Simulation summary

## LaAuSeSO8 (P3m1, trigonal)
TM results
remark: doubtful: it includes the strain energy of another functional's geometry
E_f: -1.39 eV per atom

## VRu7 (Fm-3m, cubic), on the lattice of VNi7
HISS results
theoretical electronic band gap: 0.00 eV

## BiSF (P3m1)
HSE06+D3 results
remark: doubtful: it relaxed to a cell whose proportions differ from the given one's by over 8%
theoretical direct gap Eg,dir: 2.353 eV
median energy of optical excitations: 5.976 eV

## SrPbHf2O6 (Pmma, orthorhombic), Pmma order with 33% unlike pairs
HSE06+BSE results
R at 589 nm: 16.37 %
index of refraction n for 589 nm light: 2.359

## Cd5Mg2STe6 (Cm, monoclinic)
HSE06 results
theoretical direct gap Eg,dir: 1.827 eV

## ZrTeClI (R3m, rhombohedral)
r2SCAN+D3(BJ) results
remark: doubtful: the cell is unstable against strain in DFT
elastic constant C11: 61.14 GPa
elastic constant C12: 68.82 GPa
elastic constant C13: 9.65 GPa
elastic constant C33: 24.52 GPa
elastic constant C44: 6.53 GPa

## BaAg2Ga3 (P6/mmm, hexagonal)
r2SCAN results
volume: 21.4 Å^3/atom

## Nb7Si (I4/mmm)
PBEsol results
volume: 16.9 Å^3/atom

## Si4H11NO2Te (Pmn21, orthorhombic)
HSE06+D3(BJ) results
theoretical direct gap Eg,dir: 4.102 eV

## Cu4Co8Sn3Si (R-3m, rhombohedral)
PBEsol results
theoretical density: 9.585 g/cc
average nearest-neighbor distance ⟨dNN⟩: 2.423 Å
cell parameter a: 4.075 Å
lattice constant c: 40.10 Å
⟨d⟩ from the Cu site to its 14 NNs: 2.666 Å

## SrPd6Bi (Cmmm)
vdW-DF3-opt1 results
remark: doubtful: it includes the strain energy of another functional's geometry
E_f: -0.33 eV per atom

## C20H20F6O4PS12 (P-1, triclinic), +1.5% uniaxial strain along [010], other dimensions held
HSE06+D3(BJ) results
theoretical electronic band gap: 0.00 eV

## CH3N3O2Se (P-1), at 2 GPa
mBJ results
theoretical direct gap Eg,dir: 4.739 eV

## Eu3Mg4Y (P4/mmm, tetragonal)
PBEsol results
bulk modulus B: 29 GPa

## Mo2IrNiSi2 (F-43m, cubic)
PBEsol results
density of states N(E) averaged over approximately EF ± 0.4 eV: 0.954 states/eV per atom

## scandium monoantimonide (P63/mmc, hexagonal), started as NiAs type
HSE06 results
theoretical electronic band gap: 0.00 eV

## W2AlInS8 (C2/m), C2/m order with 100% unlike pairs
SevenNet-0 (machine-learned potential) results
G_Hill: 24.60 GPa
Hill-averaged Young's modulus: 65.07 GPa
maximum zone-centre vibrational frequency of the computational cell: 418.3 1/cm
total energy with respect to the Cm-ordered phase: -0.246 meV per atom
Voigt-Reuss-Hill Poisson ratio ν_VRH: 0.323
longitudinal wave speed cL in a polycrystal: 4.313 km s⁻¹

## ordered GaTe0.5Se0.5 (Ima2, orthorhombic), +3% biaxial strain in the (001) plane, other dimensions held
r2SCAN results
E(ε) − E(0): 13.19 meV per atom
⟨σ∥⟩ (tension positive): 1.904 GPa

## Fe2Co5Ni (I4/mmm, tetragonal), -3% uniaxial strain along [001]
HSE06 results
theoretical electronic band gap: 0.00 eV

## LiTcO4 (Cmcm)
PBEsol results
theoretical electronic band gap: 3.19 eV

## CsMg3ZnPAs2 (Pmm2, orthorhombic), -1.5% biaxial strain in the (010) plane
GAM results
electron band mass: 0.23 m0

## Sc2Ir3Sn2 (R3m)
r2SCAN results
density of states N(E) averaged over approximately EF ± 0.2 eV: 0.339 states/eV per atom

## FeTa2TeS5 (Cm)
r2SCAN+rVV10 results
E_f: -0.89 eV per atom

## Ti4Mn3Pd (P4/mmm), -1.6% uniaxial strain along [110]
r2SCAN results
remark: doubtful
net spin moment: 0.16 μ_B/atom

## C12H9NOS2 (P21/c), at 2 GPa
SCAN+rVV10 results
hole effective mass mh* harmonically averaged over directions: 1.450 m0

## VAl4 (Im-3m)
r2SCAN results
E_f: 0.14 eV per atom

## GeSn3TeSe3 (Immm, orthorhombic)
M06-SX results
remark: doubtful: it includes the strain energy of another functional's geometry
total energy with respect to the Amm2-ordered phase: 11.94 meV per atom

## Hf3ScP2 (P-4m2, tetragonal)
r2SCAN results
theoretical density: 10.13 g/cc
average nearest-neighbor distance ⟨dNN⟩: 2.692 Å
cell parameter a: 3.774 Å
lattice constant c: 7.392 Å
⟨d⟩ from the P site to its 9 NNs: 2.745 Å

## KTlO (C2/m, monoclinic), -2.4% uniaxial strain along [010]
DD-PBE0 results
theoretical direct gap Eg,dir: 2.974 eV

## ilmenite-type ZnSiO3 (R-3), +3.6% uniaxial strain along [0001], other dimensions held
HSE06 results
average nearest-neighbor distance ⟨dNN⟩: 1.822 Å
shortest Si–neighbor distance in the first coordination shell: 1.781 Å
first-shell Si bond distance (max.): 1.807 Å

## columbium
r2SCAN results
density of states N(E) averaged over approximately EF ± 0.2 eV: 1.472 states/eV per atom
Fermi velocity averaged over the Fermi surface: 5.794 10⁵ m/s

## Li2USe3 (C2/m, monoclinic)
SevenNet-0 (machine-learned potential) results
E_f: -1.24 eV per atom